Simulation summary

MnCoSi in P63/mmc by HSEsol -> magnetic moment 1.45 μB per atom
CeCu₂LaSi₂ in No. 164, SL with (m, n) = (1, 1) by r2SCAN -> magnetic moment 0.15 μB per atom